1. trigonal CuPd2Sc3 (#164), (10-10) facet, 11.9 Å thick film: r2SCAN meta-GGA surface formation energy 1.46 J m-2
2. Pt2Pd2Ni5 (C2/m), (001) surface, 11.0 Å film: r2SCAN meta-GGA surface formation energy 1.85 J m-2
3. La3Mn2N5 (Immm), (100) surface, 5.4 Å film: PET-OMat-S (machine-learned potential) (remark: not the ground state; doubtful: the cell's symmetry or starting geometry may have kept it from a lower structure) surface formation energy 1.52 J m-2
4. CoPt2 (P-62m), (10-10) surface, 6.3 Å film: r2SCAN meta-GGA surface formation energy 1.80 J m-2
5. tetragonal GaRh2V (#123), (110) facet, 3.9 Å thick film: HSE06 hybrid DFT (remark: doubtful: it includes the strain energy of another functional's geometry) surface formation energy 2.20 J m-2
6. CeTiGe (P4/nmm), (001) surface, 15.5 Å film: DFT-LDA (remark: doubtful: it includes the strain energy of another functional's geometry) surface formation energy 0.88 J m-2
7. tetragonal LaBa3O4 (#139), (100) facet, 13.4 Å thick film: HSE06 hybrid DFT (remark: doubtful: it includes the strain energy of another functional's geometry) surface formation energy 0.29 J m-2
8. monoclinic NiPd2VGe2 (#11), (100) facet, 12.4 Å thick film: r2SCAN+rVV10 (remark: doubtful: it includes the strain energy of another functional's geometry) surface formation energy 1.27 J m-2
9. monoclinic NbZrLaN3 (#11), (010) facet, 9.9 Å thick film: r2SCAN+SOC (remark: doubtful: it includes the strain energy of another functional's geometry) surface formation energy 1.91 J m-2
10. KHoS2 (R-3m), (11-20) surface, 4.0 Å film: SOGGA (remark: not the ground state; doubtful: it includes the strain energy of another functional's geometry) surface formation energy 0.58 J m-2
11. tetragonal Ru2MoHf3 (#123), (110) facet, 6.8 Å thick film: optB88-vdW (remark: doubtful: it includes the strain energy of another functional's geometry) surface formation energy 2.55 J m-2
12. monoclinic TiV2Ag2S6 (#12), (110) facet, 9.5 Å thick film: r2SCAN meta-GGA (remark: doubtful: the cell, or its vacuum, may be too small for this result) surface formation energy 0.41 J m-2
13. Sc2PdSi2 (P4/mbm), (100) surface, 9.5 Å film: DFT-LDA (remark: doubtful: it includes the strain energy of another functional's geometry) surface formation energy 1.97 J m-2
14. BaLa2Co (P-3m1), (11-20) surface, 6.1 Å film: HSE06 hybrid DFT (remark: doubtful: it includes the strain energy of another functional's geometry) surface formation energy 0.62 J m-2
15. monoclinic Ru2V5 (#12), (100) facet, 9.3 Å thick film: BLYP (remark: doubtful: it includes the strain energy of another functional's geometry) surface formation energy 2.56 J m-2
16. V2NiCu (P4/mmm), (110) surface, 5.3 Å film: DFT-LDA (remark: doubtful: it includes the strain energy of another functional's geometry) surface formation energy 2.82 J m-2